Bi1 K2 Nb1 O6 (space group Fm3̄m, #225)
functional: vdW-DF3-opt1
CBM effective mass: 0.25 m_e

F6 In1 Ta1 (space group Fm3̄m, #225)
functional: GGA-PBEsol
CBM effective mass: 3.28 m_e

Sr3PbS4 (space group P4/mmm)
functional: HSE
CBM effective mass: 0.22 m_e

C1 N1 Na1 O1 (space group R3m, #160)
functional: GGA-PBEsol
CBM effective mass: 0.65 m_e

Cd1 Ga1 Sb1 Se1 (space group R3m, #160)
functional: MVS
CBM effective mass: 0.16 m_e

Ba1 Pb3 Te4 (space group Cmmm, #65)
functional: DFT-LDA
remark: doubtful
CBM effective mass: 0.12 m_e

ScTaN2O (space group Ima2)
functional: r²SCAN
CBM effective mass: 0.41 m_e

Fe1 Ru1 Si1 Zr1 (space group F4̄3m, #216)
functional: r2SCAN+rVV10
remark: doubtful
CBM effective mass: 0.71 m_e

LiSr2AgSb2 (space group P-6m2)
functional: r²SCAN
CBM effective mass: 0.32 m_e

Cs1 Rb2 Se4 Ta1 (space group I4̄2m, #121)
functional: v2-sregTM
CBM effective mass: 0.84 m_e

Au1 Ga1 Ti1 (space group F4̄3m, #216)
functional: GGA-PBEsol
CBM effective mass: 0.69 m_e

In2AlGaS4 (space group Cm)
functional: DFT-LDA
CBM effective mass: 0.25 m_e

Al1 Ga1 In2 S1 Se3 (space group Cm, #8)
functional: rMS-RPBEl
CBM effective mass: 0.20 m_e

Ag3 Cs1 Se2 (space group P3̄m1, #164)
functional: r²SCAN
CBM effective mass: 0.45 m_e

Ba1 Bi2 S4 (space group R3̄m, #166)
functional: DFT-LDA
CBM effective mass: 0.27 m_e

Ca2 Mg1 O4 V1 (space group Cmmm, #65)
functional: GGA-PBEsol
remark: not the ground state; doubtful
CBM effective mass: 0.89 m_e

Br5 I3 Mg2 V2 (space group Cm, #8)
functional: r2SCAN+D3(BJ)
remark: not the ground state; doubtful
CBM effective mass: 1.50 m_e

In1 N1 O2 Zn2 (space group Cmc2₁, #36)
functional: r²SCAN
CBM effective mass: 0.10 m_e

Hf3S4Se2 (space group Cm)
functional: r2SCAN+rVV10
remark: doubtful
CBM effective mass: 0.58 m_e

Rb2 Sn1 Te4 Zn2 (space group C2/m, #12)
functional: GGA-PBEsol
remark: doubtful
CBM effective mass: 0.40 m_e

Al4 Ga1 N5 (space group I4̄, #82)
functional: DFT-LDA
remark: doubtful
CBM effective mass: 0.37 m_e

Al3 As1 P2 (space group Imm2, #44)
functional: GGA-PBEsol
remark: doubtful
CBM effective mass: 0.31 m_e

Ag1 La1 Se1 Te1 (space group R3̄m, #166)
functional: optB88-vdW
CBM effective mass: 0.45 m_e

Be4 Cs1 P3 (space group P4/mmm, #123)
functional: LAK
CBM effective mass: 0.27 m_e

F1 K2 O3 Sb1 (space group I4mm, #107)
functional: AM05
CBM effective mass: 0.46 m_e

As2 Mg1 Si1 (space group Pna2₁, #33)
functional: rMS-RPBEl
CBM effective mass: 0.40 m_e

Ba1 O6 Sr1 Ta1 Tl1 (space group F4̄3m, #216)
functional: DFT-LDA
CBM effective mass: 0.36 m_e

O8 Pb1 Si2 Sn1 (space group C2/m, #12)
functional: r2SCAN+rVV10
CBM effective mass: 0.27 m_e

Cd3 Pb1 Se4 (space group I4̄2m, #121)
functional: GGA-PBEsol
CBM effective mass: 0.57 m_e

Cs2 Mg2 O7 Si2 (space group P3̄1m, #162)
functional: GGA-PBEsol
CBM effective mass: 0.37 m_e

Ga1 La1 Li2 O4 (space group I4̄2m, #121)
functional: HSE
CBM effective mass: 0.48 m_e

Au2 Br2 Cl2 Hg1 (space group C2, #5)
functional: DFT-LDA
CBM effective mass: 0.40 m_e